{"formula": "monoclinic Sr3ScP3", "sg": "P21/c, #14", "case": "Li substitutional on Sr, site 4e at 0.31 0.74 0.79, in the growth that favours it most", "xc": "r2SCAN+rVV10 with HSE06 band edges", "midgap formation energy [eV]": 1.40}
{"formula": "monoclinic Ca5Zn4(100) surface", "sg": "C2/m, #12", "case": "top layer Ca, then Ca and Zn", "xc": "r²SCAN", "work function Φ [eV]": 2.50}
{"formula": "tetragonal Zn2TiO4", "sg": "P4322, #95", "case": "Zn(i) migration, ion charge: 2, path: the easiest that leads in all three directions", "xc": "r2SCAN on a learned potential's paths", "energy barrier for 3D migration [eV]": 0.29}
{"formula": "rhombohedral CdGa4P4S(11-20) surface", "sg": "R3m, #160", "case": "top layer CdGa4P4S, then CdGa4P4S", "xc": "r²SCAN", "E_surf [J/m2]": 0.78}
{"formula": "hexagonal AgCuAl2O4", "sg": "P-6m2, #187", "case": "Sr substitutional on Ag, in the growth that favours it most", "xc": "r2SCAN with HSE06 band edges", "remark": "further charges may be stable", "midgap formation energy [eV]": 4.03}
{"formula": "orthorhombic SrZrF6", "sg": "Cmme, #67", "case": "Li substitutional on Sr, in the growth that favours it most", "xc": "r2SCAN with HSE06 band edges", "midgap formation energy [eV]": -0.82}
{"formula": "orthorhombic ordered Hg0.5Cd0.5S", "sg": "Pmn21, #31", "case": "S-on-Hg antisite defect", "xc": "r2SCAN+rVV10 with HSE06 band edges", "remark": "further charges may be stable", "unpaired electron count at charge +2": 0.00, "unpaired electron count at charge +1": 1, "unpaired electron count at charge 0": 0.00}
{"formula": "La3Se4", "sg": "I-43d", "xc": "r2SCAN+rVV10", "shortest La–Se bond length [Å]": 3.06}
{"formula": "orthorhombic ZnSiAsP", "sg": "I212121, #24", "case": "Nb substitutional on Si, in the growth that favours it most", "xc": "r2SCAN with HSE06 band edges", "formation energy E_f of the defect with charge +1 for a Fermi level at the top of the valence band [eV]": 1.58, "formation energy E_f of the defect with charge 0 for a Fermi level at the top of the valence band [eV]": 2.21, "formation energy E_f of the defect with charge -1 for a Fermi level at the top of the valence band [eV]": 3.59, "formation energy E_f of the defect with charge -2 for a Fermi level at the top of the valence band [eV]": 6.09}
{"formula": "rhombohedral BaBi2O4", "sg": "R-3m, #166", "xc": "r2SCAN+rVV10", "electron affinity of the monolayer [eV]": 1.53, "layer thickness z_max − z_min from atomic coordinates [Å]": 6.61, "lattice strain on going from bulk to free-standing monolayer [%]": -0.3, "stacking period per layer in the parent crystal [Å]": 10.10, "shortest interlayer contact [Å]": 3.48}
{"formula": "V6Si5", "sg": "Ibam", "case": "(110) surface, ending in Si over Si and Si", "xc": "r²SCAN", "E_surf [J/m2]": 2.40}
{"formula": "rhombohedral ordered Mg0.5Cd0.5O", "sg": "R3m, #160", "case": "Li substitutional on Cd", "xc": "r2SCAN with HSE06 band edges", "remark": "further charges may be stable", "unpaired electron count at charge 0": 1, "unpaired electron count at charge -1": 0.00}
{"formula": "rhombohedral AgInS2", "sg": "R-3m, #166", "case": "neutral S vacancy, S-rich", "xc": "r²SCAN", "ΔE_f [eV]": 1.88}
{"formula": "monoclinic Sr4Ga(CN2)N3(010) surface", "sg": "P21/c, #14", "case": "top layer half a layer of Sr, then Sr", "xc": "r²SCAN", "E_surf [J/m2]": 1.02}
{"formula": "hexagonal Zr4Al3C6(10-10) surface", "sg": "P63/mmc, #194", "case": "top layer half a layer of Zr4C2, then Zr2Al3C5", "xc": "r²SCAN", "tensile surface stress τ averaged over in-plane directions [N/m]": -1.5}
{"formula": "cubic BN", "sg": "F-43m, #216", "case": "F(i) migration, zinc-blende, 1+ charge state", "xc": "HSE", "remark": "r2SCAN's barrier changed by +0.38 eV from the smaller supercell to the larger, so it may not be converged in the cell's size", "energy barrier for three-dimensional migration [eV]": 2.12}